TlCaF3 (R3c); HSEsol; calculated least direct gap 5.50 eV; density 5.81 g/cm³; energy above competing phases 39 meV/atom
Rb2Na2Sn2Sb2BrCl (P-3m1); strained cells' stresses (r2SCAN+rVV10); longitudinal modulus, as AMSET was given it 45 GPa
Ta2Nb4C5N (C2/m); isotropic Eliashberg theory in r2SCAN; superconducting temperature by isotropic Eliashberg theory 11.7 K
λ-Ta2O5 (Pbam); HSE06; net moment 0.00 μB per atom
magnesium cadmium oxide (Mg11CdO12) (#164); HSE06; calculated band gap 4.21 eV
molybdenum dioxydifluoride (MoO2F2) (#63); G0W0 with spin-orbit coupling; calculated band gap 5.52 eV
magnesium gold oxide (MgAu2O4) (#15), temperature: 300, mass of: Mg, mass: 200.0; Boltzmann equation in r2SCAN, with Mg's mass set to 200; share of the lattice thermal conductivity that is tunnelling between modes at 300 K by the Boltzmann equation in r2SCAN, with one element's mass changed 6.34 %; share of the heat-carrying phonons' scattering that is by four-phonon collisions at 300 K by the Boltzmann equation in r2SCAN, with one element's mass changed 14.6 %; free path beyond which half of the heat is carried at 300 K by the Boltzmann equation in r2SCAN, with one element's mass changed 9.9 nm; lattice thermal conductivity along a at 300 K by the Boltzmann equation in r2SCAN, with one element's mass changed 3.46 W/(m K); lattice thermal conductivity along b at 300 K by the Boltzmann equation in r2SCAN, with one element's mass changed 3.44 W/(m K); lattice thermal conductivity along c at 300 K by the Boltzmann equation in r2SCAN, with one element's mass changed 4.31 W/(m K)
chalcopyrite CuBSe2 (I-42d); a fit to the RPA's screening (on r2SCAN's bands); inverse range of the screening 1.32 Å⁻¹
potassium orthostannate (K4SnO4) (#2); GW (G0W0 from r2SCAN); calculated band gap 5.02 eV
InAlTe5 (Cmc21); r2SCAN+rVV10; net moment 0.00 μB per atom
PrCr2Si2C (P4/mmm); PBEsol (remark: 4f moments left out; the magnetic order is undecided); largest atomic moment 0.45 μB; magnetisation 0.13 T; size of the spin polarisation at Fermi level 26 %; lead of parallel spins over the best other order 4 meV per magnetic atom
Bi8WMo2TeO24 (P21); HSE06; calculated band gap 3.13 eV
In1 P1 Se2 Zn2 (#156), temperature: 300; Boltzmann equation in PET-MAD, on a structure that the potential relaxed and DFT didn't; mean lattice thermal conductivity at 300 K by the Boltzmann equation in a learned potential 15.14 W/(m K); lattice thermal conductivity in its best direction at 300 K by the Boltzmann equation in a learned potential 15.91 W/(m K); lattice thermal conductivity in its worst direction at 300 K by the Boltzmann equation in a learned potential 13.59 W/(m K); ratio of the best direction's lattice thermal conductivity to the worst's at 300 K by the Boltzmann equation in a learned potential 1.17; mean lattice thermal conductivity with one isotope of each element at 300 K by the Boltzmann equation in a learned potential 15.86 W/(m K); mean width of the phonons, as a share of their frequency, at 300 K by the Boltzmann equation in a learned potential 0.85 %
gallium tantalum niobium oxide (Ga2TaNb3O12) (#8); r²SCAN; density 6.54 g/cm³; cohesive energy 6.38 eV/atom
Ag1 Au1 B2 Be4 Cu8 S20 Si4 (#82); r²SCAN; energy of formation -0.61 eV per atom
indium gallium selenide (InGaSe3) (#8), wavelength: 980, thickness: 1500, diameter: 20, bias: 2, gap: HSE06, bands: hse06, shift: -0.5; a photodiode's simulation (drift-diffusion from r2SCAN+rVV10 and HSE06, with an input set by hand) (remark: with an input set by hand); photodiode bandwidth 2.24 GHz; quantum efficiency at 980 nm 82 %; bandwidth-efficiency product 1.85 GHz; saturation current density 344.4 A/cm²
Sb2 Te3 Zn4 (#17); r2SCAN+rVV10; bulk modulus 48 GPa
Na2TiCl6 (P-3m1); r2SCAN+U+rVV10; volume 23.8 Å³ per atom
Sc4AsTe3 (Cmmm), (010) surface; r²SCAN; surface energy 0.47 J/m²
KZnAs (P63/mmc), (0001) surface; r²SCAN (remark: may be polar); surface energy 0.85 J/m²
V2Au3N (P-3m1); PBEsol; phonon-limited resistivity at 300 K along the best direction 11.98 μΩ cm; ratio of the highest to the lowest resistivity by direction 1.38; phonon-limited resistivity at 77 K by Ziman's formula 1.79 μΩ cm; rise of the phonon-limited resistivity with temperature at 300 K 0.394 % per K; Drude lifetime of the electrons at 300 K 14.0 fs; plasma energy in PBEsol 5.15 eV
VO2 (C2/m); r²SCAN; shear modulus 74 GPa; Young's modulus 196 GPa
Pr1 S6 Sb3 (#11), (100) facet; r2SCAN+rVV10; surface energy 0.28 J/m²
At2 Cs4 O1 (#55); r2SCAN+rVV10; density 4.86 g/cm³; energy above competing phases 89 meV/atom